DFT results

A Hf atom (in C2H10HfN3; bonded to 3 N, and to 3 N of the surface) of the adsorbed product of the step N-Hf(NH2)(NMe2)2* + NH3 → N-Hf(NH2)2(NMe2)* + HNMe2 (earlier: Hf(NMe2)4 binds at N-H and loses NMe2 as HNMe2, then NH3 replaces the grafted group's NMe2 with NH2, releasing HNMe2) on β-Si3N4(0001) with 6.0 NH2 and 6.0 NH per nm² (coverage 0.67 per nm²) was studied in r2SCAN+rVV10 (remark: the product may have lower forms), where its shortest bond length Hf-N equals 2.05 Å, its longest bond length Hf-N equals 2.11 Å, its shortest bond length Hf-N (to the surface) equals 2.13 Å, its longest bond length Hf-N (to the surface) equals 2.75 Å and its height above the adsorbate-free surface's top heavy atom equals 1.4 Å. Within r2SCAN+rVV10, a Hf atom (bonded to 3 N and 5 C, and to Si of the surface) of intact adsorbed HfCp(NMe2)3 on p(2×2) asymmetric-dimer reconstruction of clean Si(100) (0.85 nm⁻² coverage) (remark: partly dissociated, with a bond stretched by over 18%) is found to have a shortest bond length Hf-N of 2.06 Å, a longest bond length Hf-N of 2.50 Å, a shortest bond length Hf-C of 2.53 Å, a longest bond length Hf-C of 2.58 Å, a bond length Hf-Si (to the surface) of 2.98 Å and a height above the adsorbate-free surface's top heavy atom of 2.2 Å. A Hf atom (in C6H16HfN2; bonded to 2 N, and to 2 O of the surface) of the adsorbed product of the step O-Hf(NEtMe)3* + H → O-Hf(NEtMe)2* + HNEtMe (earlier: Hf(NEtMe)4 binds at O-H and loses NEtMe as HNEtMe) on α-cristobalite SiO<sub>2</sub>(101) surface with 4.9 single silanol groups per nm² (0.61 nm⁻² coverage) was studied in r2SCAN+rVV10 (remark: the product may have lower forms), where its shortest bond length Hf-N equals 2.02 Å, its longest bond length Hf-N equals 2.08 Å, its shortest bond length Hf-O (to the surface) equals 1.99 Å, its longest bond length Hf-O (to the surface) equals 2.33 Å and its height above the adsorbate-free surface's top heavy atom equals 1.2 Å. A Hf atom (in C6H18HfN3; bonded to 3 N, and to 2 W of the surface) of the adsorbed product of the step Hf(NMe2)4 → Hf(NMe2)3* + NMe2* on bare (110)-oriented tungsten surface (0.88 nm⁻² coverage) was studied in r2SCAN+rVV10 (remark: the product may have lower forms), where its shortest bond length Hf-N equals 2.05 Å, its longest bond length Hf-N equals 2.17 Å, its shortest bond length Hf-W (to the surface) equals 2.82 Å, its longest bond length Hf-W (to the surface) equals 3.50 Å and its height above the adsorbate-free surface's top heavy atom equals 2.5 Å. A Hf atom (bonded to 3 N and 5 C) of intact adsorbed HfCp(NMe2)3 on bare NiAl(110) surface (1.08 nm⁻² coverage) was studied in r2SCAN+rVV10, where its shortest bond length Hf-N equals 2.00 Å, its longest bond length Hf-N equals 2.28 Å, its shortest bond length Hf-C equals 2.48 Å, its longest bond length Hf-C equals 2.52 Å and its height above the adsorbate-free surface's top heavy atom equals 4.1 Å. A Hf atom (bonded to 3 N and 5 C, and to O of the surface) of intact adsorbed HfCp(NMe2)3 on Ir(111)-(2×2) with 0.25 ML of O in fcc sites (0.98 nm⁻² coverage) was studied in r2SCAN+rVV10, where its shortest bond length Hf-N equals 2.09 Å, its longest bond length Hf-N equals 2.18 Å, its shortest bond length Hf-C equals 2.49 Å, its longest bond length Hf-C equals 2.54 Å, its bond length Hf-O (to the surface) equals 2.25 Å and its height above the adsorbate-free surface's top heavy atom equals 2.5 Å. Within r2SCAN+rVV10, a Hf atom (in C9H24HfN3; bonded to 3 N, and to 3 O of the surface) of the adsorbed product of the step O-H* + Hf(NEtMe)4 → O-Hf(NEtMe)3* + HNEtMe on hydroxyl-covered monoclinic HfO<sub>2</sub>(001) with a bridging OH density of 7.6 × 10¹⁴ cm⁻² (0.95 nm⁻² coverage) (remark: the product may have lower forms) is found to have a shortest bond length Hf-N of 2.07 Å, a longest bond length Hf-N of 2.19 Å, a shortest bond length Hf-O (to the surface) of 2.15 Å, a longest bond length Hf-O (to the surface) of 2.26 Å and a height above the adsorbate-free surface's top heavy atom of 1.2 Å. A Hf atom (in C6H18HfN3; bonded to 3 N, and to 3 O of the surface) of the adsorbed product of the step O-H* + Hf(NMe2)4 → O-Hf(NMe2)3* + HNMe2 on hydroxylated (0001) slab of hexagonal La<sub>2</sub>O<sub>3</sub> (OH coverage: 10.0 nm⁻²) (0.83 nm⁻² coverage) was studied in r2SCAN+rVV10 (remark: one of several forms of this termination; the surface is metastable, as it has a lower form; the product may have lower forms), where its shortest bond length Hf-N equals 2.09 Å, its longest bond length Hf-N equals 2.17 Å, its shortest bond length Hf-O (to the surface) equals 2.00 Å, its longest bond length Hf-O (to the surface) equals 2.41 Å and its height above the adsorbate-free surface's top heavy atom equals 1.3 Å. Within r2SCAN+rVV10, a Hf atom (bonded to 3 N and 5 C, and to O of the surface) of intact adsorbed HfCp(NMe2)3 on clean amorphous InGaZnO<sub>4</sub> surface (0.86 nm⁻² coverage) (remark: one small patch, and a learned potential made the glass) is found to have a shortest bond length Hf-N of 2.08 Å, a longest bond length Hf-N of 2.35 Å, a shortest bond length Hf-C of 2.49 Å, a longest bond length Hf-C of 2.54 Å, a bond length Hf-O (to the surface) of 2.09 Å and a height above the adsorbate-free surface's top heavy atom of 1.2 Å. Within r2SCAN+rVV10, a Hf atom (in C6H18HfN3; bonded to 3 N, and to 2 Ge of the surface) of the adsorbed product of the step Hf(NMe2)4 → Hf(NMe2)3* + NMe2* on bare Ge(100), with buckled dimers (p(2×2)) (coverage 0.78 per nm²) (remark: the product may have lower forms) is found to have a shortest bond length Hf-N of 1.99 Å, a longest bond length Hf-N of 2.23 Å, a shortest bond length Hf-Ge (to the surface) of 2.69 Å, a longest bond length Hf-Ge (to the surface) of 3.20 Å and a height above the adsorbate-free surface's top heavy atom of 1.5 Å. Within r2SCAN+rVV10, a Hf atom (in C6H18HfN3; bonded to 3 N, and to 3 N of the surface) of the adsorbed product of the step N-H* + Hf(NMe2)4 → N-Hf(NMe2)3* + HNMe2 on TiN(111), with a full layer of NH in the places of the next N (coverage 1.08 per nm²) (remark: an idealized termination; the product may have lower forms) is found to have a shortest bond length Hf-N of 2.09 Å, a longest bond length Hf-N of 2.11 Å, a shortest bond length Hf-N (to the surface) of 2.20 Å, a longest bond length Hf-N (to the surface) of 2.44 Å and a height above the adsorbate-free surface's top heavy atom of 1.7 Å.